Relaxed structures from a DFT study of RuSi (Pm-3m); in shear on (110) along [1-11]

They can include metastable forms, forms that only their symmetry keeps from distorting, and reference structures, such as a clean host or a free molecule. Many lattices were held, and may come from another functional.

The crystal (RuSi), relaxed in r2SCAN with its shear strain held at 1.4% and its other strains free:
{"group": "P-1", "cell": {"a": 2.903, "b": 2.913, "c": 2.924, "alpha": 89.45, "beta": 89.99, "gamma": 89.43}, "sites": [["Ru", "1a", 0, 0, 0], ["Si", "1h", 0.5, 0.5, 0.5]]}

The crystal (RuSi), relaxed in r2SCAN with its shear strain held at 3.5% and its other strains free:
{"group": "P-1", "cell": {"a": 2.887, "b": 2.914, "c": 2.944, "alpha": 88.69, "beta": 89.94, "gamma": 88.61}, "sites": [["Ru", "1a", 0, 0, 0], ["Si", "1h", 0.5, 0.5, 0.5]]}

The crystal (RuSi), relaxed in r2SCAN with its shear strain held at 7% and its other strains free:
{"group": "P-1", "cell": {"a": 2.863, "b": 2.915, "c": 2.981, "alpha": 87.6, "beta": 89.53, "gamma": 87.23}, "sites": [["Ru", "1a", 0, 0, 0], ["Si", "1h", 0.5, 0.5, 0.5]]}

The crystal (RuSi), relaxed in r2SCAN with its shear strain held at 10.5% and its other strains free:
{"group": "P-1", "cell": {"a": 2.844, "b": 2.918, "c": 3.023, "alpha": 86.57, "beta": 88.71, "gamma": 85.87}, "sites": [["Ru", "1a", 0, 0, 0], ["Si", "1h", 0.5, 0.5, 0.5]]}

The crystal (RuSi), relaxed in r2SCAN with its shear strain held at 14% and its other strains free:
{"group": "P-1", "cell": {"a": 2.83, "b": 2.916, "c": 3.07, "alpha": 85.59, "beta": 87.65, "gamma": 84.56}, "sites": [["Ru", "1a", 0, 0, 0], ["Si", "1h", 0.5, 0.5, 0.5]]}

The crystal (RuSi), relaxed in r2SCAN with its shear strain held at 17.5% and its other strains free:
{"group": "P-1", "cell": {"a": 2.818, "b": 2.91, "c": 3.123, "alpha": 84.7, "beta": 86.47, "gamma": 83.37}, "sites": [["Ru", "1a", 0, 0, 0], ["Si", "1h", 0.5, 0.5, 0.5]]}

The crystal (RuSi), relaxed in r2SCAN with its shear strain held at 21% and its other strains free:
{"group": "P-1", "cell": {"a": 2.811, "b": 2.9, "c": 3.181, "alpha": 83.86, "beta": 85.22, "gamma": 82.26}, "sites": [["Ru", "1a", 0, 0, 0], ["Si", "1h", 0.5, 0.5, 0.5]]}

The crystal (RuSi), relaxed in r2SCAN with its shear strain held at 24.5% and its other strains free:
{"group": "P-1", "cell": {"a": 2.805, "b": 2.886, "c": 3.243, "alpha": 83.17, "beta": 84.02, "gamma": 81.18}, "sites": [["Ru", "1a", 0, 0, 0], ["Si", "1h", 0.5, 0.5, 0.5]]}

The crystal (RuSi), relaxed in r2SCAN with its shear strain held at 22.75% and its other strains free:
{"group": "P-1", "cell": {"a": 2.808, "b": 2.893, "c": 3.212, "alpha": 83.49, "beta": 84.59, "gamma": 81.75}, "sites": [["Ru", "1a", 0, 0, 0], ["Si", "1h", 0.5, 0.5, 0.5]]}

The crystal (RuSi), relaxed in r2SCAN with its shear strain held at 19.76% and its other strains free:
{"group": "P-1", "cell": {"a": 2.813, "b": 2.904, "c": 3.16, "alpha": 84.15, "beta": 85.66, "gamma": 82.65}, "sites": [["Ru", "1a", 0, 0, 0], ["Si", "1h", 0.5, 0.5, 0.5]]}

The crystal (RuSi), relaxed in PBEsol with its shear strain held at 1.4% and its other strains free:
{"group": "P-1", "cell": {"a": 2.9, "b": 2.911, "c": 2.922, "alpha": 89.46, "beta": 89.99, "gamma": 89.45}, "sites": [["Ru", "1a", 0, 0, 0], ["Si", "1h", 0.5, 0.5, 0.5]]}

The crystal (RuSi), relaxed in PBEsol with its shear strain held at 3.5% and its other strains free:
{"group": "P-1", "cell": {"a": 2.884, "b": 2.911, "c": 2.942, "alpha": 88.73, "beta": 89.92, "gamma": 88.64}, "sites": [["Ru", "1a", 0, 0, 0], ["Si", "1h", 0.5, 0.5, 0.5]]}

The crystal (RuSi), relaxed in PBEsol with its shear strain held at 7% and its other strains free:
{"group": "P-1", "cell": {"a": 2.86, "b": 2.913, "c": 2.979, "alpha": 87.66, "beta": 89.46, "gamma": 87.26}, "sites": [["Ru", "1a", 0, 0, 0], ["Si", "1h", 0.5, 0.5, 0.5]]}

The crystal (RuSi), relaxed in PBEsol with its shear strain held at 10.5% and its other strains free:
{"group": "P-1", "cell": {"a": 2.84, "b": 2.913, "c": 3.021, "alpha": 86.62, "beta": 88.65, "gamma": 85.91}, "sites": [["Ru", "1a", 0, 0, 0], ["Si", "1h", 0.5, 0.5, 0.5]]}

The crystal (RuSi), relaxed in PBEsol with its shear strain held at 14% and its other strains free:
{"group": "P-1", "cell": {"a": 2.826, "b": 2.911, "c": 3.068, "alpha": 85.68, "beta": 87.61, "gamma": 84.59}, "sites": [["Ru", "1a", 0, 0, 0], ["Si", "1h", 0.5, 0.5, 0.5]]}

The crystal (RuSi), relaxed in PBEsol with its shear strain held at 17.5% and its other strains free:
{"group": "P-1", "cell": {"a": 2.814, "b": 2.905, "c": 3.121, "alpha": 84.82, "beta": 86.45, "gamma": 83.39}, "sites": [["Ru", "1a", 0, 0, 0], ["Si", "1h", 0.5, 0.5, 0.5]]}

The crystal (RuSi), relaxed in PBEsol with its shear strain held at 21% and its other strains free:
{"group": "P-1", "cell": {"a": 2.805, "b": 2.893, "c": 3.18, "alpha": 84.05, "beta": 85.27, "gamma": 82.29}, "sites": [["Ru", "1a", 0, 0, 0], ["Si", "1h", 0.5, 0.5, 0.5]]}

The crystal (RuSi), relaxed in PBEsol with its shear strain held at 24.5% and its other strains free:
{"group": "P-1", "cell": {"a": 2.798, "b": 2.878, "c": 3.243, "alpha": 83.38, "beta": 84.13, "gamma": 81.23}, "sites": [["Ru", "1a", 0, 0, 0], ["Si", "1h", 0.5, 0.5, 0.5]]}

The crystal (RuSi), relaxed in PBEsol with its shear strain held at 22.75% and its other strains free:
{"group": "P-1", "cell": {"a": 2.801, "b": 2.885, "c": 3.212, "alpha": 83.7, "beta": 84.69, "gamma": 81.78}, "sites": [["Ru", "1a", 0, 0, 0], ["Si", "1h", 0.5, 0.5, 0.5]]}

The crystal (RuSi), relaxed in PBEsol with its shear strain held at 19.65% and its other strains free:
{"group": "P-1", "cell": {"a": 2.808, "b": 2.898, "c": 3.157, "alpha": 84.35, "beta": 85.72, "gamma": 82.71}, "sites": [["Ru", "1a", 0, 0, 0], ["Si", "1h", 0.5, 0.5, 0.5]]}

The crystal (RuSi), relaxed in RPBE with its shear strain held at 1.4% and its other strains free:
{"group": "P-1", "cell": {"a": 2.938, "b": 2.949, "c": 2.959, "alpha": 89.44, "beta": 89.99, "gamma": 89.43}, "sites": [["Ru", "1a", 0, 0, 0], ["Si", "1h", 0.5, 0.5, 0.5]]}

The crystal (RuSi), relaxed in RPBE with its shear strain held at 3.5% and its other strains free:
{"group": "P-1", "cell": {"a": 2.923, "b": 2.949, "c": 2.978, "alpha": 88.67, "beta": 89.92, "gamma": 88.59}, "sites": [["Ru", "1a", 0, 0, 0], ["Si", "1h", 0.5, 0.5, 0.5]]}

The crystal (RuSi), relaxed in RPBE with its shear strain held at 7% and its other strains free:
{"group": "P-1", "cell": {"a": 2.9, "b": 2.951, "c": 3.015, "alpha": 87.56, "beta": 89.45, "gamma": 87.14}, "sites": [["Ru", "1a", 0, 0, 0], ["Si", "1h", 0.5, 0.5, 0.5]]}

The crystal (RuSi), relaxed in RPBE with its shear strain held at 10.5% and its other strains free:
{"group": "P-1", "cell": {"a": 2.881, "b": 2.953, "c": 3.055, "alpha": 86.46, "beta": 88.58, "gamma": 85.74}, "sites": [["Ru", "1a", 0, 0, 0], ["Si", "1h", 0.5, 0.5, 0.5]]}

The crystal (RuSi), relaxed in RPBE with its shear strain held at 14% and its other strains free:
{"group": "P-1", "cell": {"a": 2.868, "b": 2.953, "c": 3.102, "alpha": 85.44, "beta": 87.46, "gamma": 84.4}, "sites": [["Ru", "1a", 0, 0, 0], ["Si", "1h", 0.5, 0.5, 0.5]]}

The crystal (RuSi), relaxed in RPBE with its shear strain held at 17.5% and its other strains free:
{"group": "P-1", "cell": {"a": 2.859, "b": 2.949, "c": 3.154, "alpha": 84.45, "beta": 86.18, "gamma": 83.16}, "sites": [["Ru", "1a", 0, 0, 0], ["Si", "1h", 0.5, 0.5, 0.5]]}

The crystal (RuSi), relaxed in RPBE with its shear strain held at 24.5% and its other strains free:
{"group": "P-1", "cell": {"a": 2.85, "b": 2.93, "c": 3.272, "alpha": 82.72, "beta": 83.6, "gamma": 80.89}, "sites": [["Ru", "1a", 0, 0, 0], ["Si", "1h", 0.5, 0.5, 0.5]]}

The crystal (RuSi), relaxed in RPBE with its shear strain held at 22.75% and its other strains free:
{"group": "P-1", "cell": {"a": 2.851, "b": 2.936, "c": 3.241, "alpha": 83.08, "beta": 84.2, "gamma": 81.47}, "sites": [["Ru", "1a", 0, 0, 0], ["Si", "1h", 0.5, 0.5, 0.5]]}

The crystal (RuSi), relaxed in RPBE with its shear strain held at 21% and its other strains free:
{"group": "P-1", "cell": {"a": 2.853, "b": 2.941, "c": 3.211, "alpha": 83.53, "beta": 84.86, "gamma": 82.01}, "sites": [["Ru", "1a", 0, 0, 0], ["Si", "1h", 0.5, 0.5, 0.5]]}
